| compound | case | functional | remark | result |
|---|---|---|---|---|
| isolated neutral Pd–Pb diatomic system | spin treatment: unrestricted, state: lowest found | scalar-relativistic LDA | unlike r2SCAN's | number of unpaired electrons (n_α − n_β) at r = 0.6 Å 2; number of unpaired electrons (n_α − n_β) at r = 1.6 Å 0.00 |
| an isolated pair of neutral Mg and Ir atoms | lowest electronic state found, spin-unrestricted | scalar-relativistic ωB97M-V | unlike r2SCAN's | number of unpaired electrons (n_α − n_β) at r = 0.7 Å 3; number of unpaired electrons (n_α − n_β) at r = 2.2 Å 1 |
| an isolated pair of neutral Sc and Te atoms | lowest electronic state found, spin-unrestricted | scalar-relativistic Hartree-Fock | unlike r2SCAN's | number of unpaired electrons (n_α − n_β) at r = 1.4 Å 3 |
| isolated neutral Fe–Bi diatomic system | spin treatment: unrestricted, state: lowest found | scalar-relativistic MP2 | unlike r2SCAN's | number of unpaired electrons (n_α − n_β) at r = 0.9 Å 1; number of unpaired electrons (n_α − n_β) at r = 1.3 Å 3; number of unpaired electrons (n_α − n_β) at r = 1.4 Å 1; number of unpaired electrons (n_α − n_β) at r = 1.8 Å 5 |
| an isolated pair of neutral Mn and Tl atoms | lowest electronic state found, spin-unrestricted | scalar-relativistic Hartree-Fock | unlike r2SCAN's | number of unpaired electrons (n_α − n_β) at r = 0.9 Å 2; number of unpaired electrons (n_α − n_β) at r = 1 Å 4; number of unpaired electrons (n_α − n_β) at r = 1.3 Å 8; number of unpaired electrons (n_α − n_β) at r = 1.4 Å 8; number of unpaired electrons (n_α − n_β) at r = 1.5 Å 8; number of unpaired electrons (n_α − n_β) at r = 1.6 Å 8 |
| isolated neutral He–In diatomic system | spin treatment: unrestricted, state: lowest found | scalar-relativistic Hartree-Fock | unlike r2SCAN's | number of unpaired electrons (n_α − n_β) at r = 0.7 Å 3; number of unpaired electrons (n_α − n_β) at r = 0.8 Å 3 |
| isolated Sc⁰–Sc⁰ atom pair | spin treatment: unrestricted, state: lowest found | scalar-relativistic CCSD(T) | unlike r2SCAN's | number of unpaired electrons (n_α − n_β) at r = 0.9 Å 2; number of unpaired electrons (n_α − n_β) at r = 1.4 Å 0.00; number of unpaired electrons (n_α − n_β) at r = 1.5 Å 0.00; number of unpaired electrons (n_α − n_β) at r = 1.6 Å 0.00; number of unpaired electrons (n_α − n_β) at r = 2 Å 0.00; number of unpaired electrons (n_α − n_β) at r = 2.2 Å 0.00 |
| isolated neutral V–Se diatomic system | spin treatment: unrestricted, state: lowest found | scalar-relativistic r2SCAN | - | number of unpaired electrons (n_α − n_β) at r = 0.25 Å 1; number of unpaired electrons (n_α − n_β) at r = 0.3 Å 1; number of unpaired electrons (n_α − n_β) at r = 0.35 Å 1; number of unpaired electrons (n_α − n_β) at r = 0.4 Å 1; number of unpaired electrons (n_α − n_β) at r = 0.45 Å 1; number of unpaired electrons (n_α − n_β) at r = 0.5 Å 1 |
| isolated neutral Ne–V diatomic system | spin treatment: unrestricted, state: lowest found | scalar-relativistic r2SCAN | - | number of unpaired electrons (n_α − n_β) at r = 0.125 Å 3; number of unpaired electrons (n_α − n_β) at r = 0.15 Å 3; number of unpaired electrons (n_α − n_β) at r = 0.2 Å 1; number of unpaired electrons (n_α − n_β) at r = 0.25 Å 1; number of unpaired electrons (n_α − n_β) at r = 0.3 Å 1; number of unpaired electrons (n_α − n_β) at r = 0.35 Å 1 |
| isolated neutral Ru–I diatomic system | spin treatment: unrestricted, state: lowest found | scalar-relativistic PBE0 | unlike r2SCAN's | number of unpaired electrons (n_α − n_β) at r = 0.45 Å 1 |
| isolated neutral Ru–Ir diatomic system | spin treatment: unrestricted, state: lowest found | scalar-relativistic r2SCAN | - | number of unpaired electrons (n_α − n_β) at r = 1.5 Å 1; number of unpaired electrons (n_α − n_β) at r = 1.6 Å 1; number of unpaired electrons (n_α − n_β) at r = 2 Å 5 |
| isolated neutral Y–Ta diatomic system | spin treatment: unrestricted, state: lowest found | scalar-relativistic MP2 | less sure, as one determinant describes the pair poorly; unlike r2SCAN's | number of unpaired electrons (n_α − n_β) at r = 2.2 Å 0.00 |